α-quartz silicon dioxide, defect pair of fluorine replacing oxygen and boron replacing silicon, defect charge of 0; r²SCAN; Bader charge of O (one atom 1.8 Å from the defect's centre): -1.61 e; Bader charge of O (mean over 2 atoms 1.9 Å from the defect's centre): -1.60 e; Bader charge of Si (one atom 2.6 Å from the defect's centre): 3.24 e; Bader charge of Si (one atom 3.0 Å from the defect's centre): 3.24 e; Bader charge of O (one atom 3.1 Å from the defect's centre): -1.61 e; Bader charge of O (one atom 3.2 Å from the defect's centre): -1.61 e
α-Al2O3 (0001) (hydroxylated, bridging OH: 15.3 nm⁻²), surface O atom (bonded to 2 Al, and to Zr of the adsorbate; level with the adsorbate-free surface's top heavy atom; one of 2 alike) beside the adsorbed product of the step O-H* + O-Zr(NMe2)3* → (O)2Zr(NMe2)2* + HNMe2 (earlier: Zr(NMe2)4 binds at O-H and loses NMe2 as HNMe2), areal coverage of 0.73 per square nanometer; r2SCAN on r2SCAN+rVV10 geometries (remark: the product may have lower forms); Bader charge of O (ground state): -1.45 e; Bader charge of O (with the core hole, counting its charge): -0.86 e; range of the initial-state O 1s shifts over the like atoms (highest less lowest): 0.19 eV
baddeleyite-type hafnium dioxide, calcium replacing hafnium, defect charge of -2; r²SCAN; Bader charge of O (mean over 2 atoms 2.2 Å from the defect's centre): -1.28 e; Bader charge of O (one atom 2.3 Å from the defect's centre, the lower in value of 2 sorts there): -1.34 e; Bader charge of O (one atom 2.3 Å from the defect's centre, the higher in value of 2 sorts there): -1.28 e; Bader charge of O (mean over 3 atoms 2.4 Å from the defect's centre): -1.35 e; Bader charge of Hf (one atom 3.3 Å from the defect's centre): 2.63 e; Bader charge of Hf (mean over 5 atoms 3.4 Å from the defect's centre): 2.64 e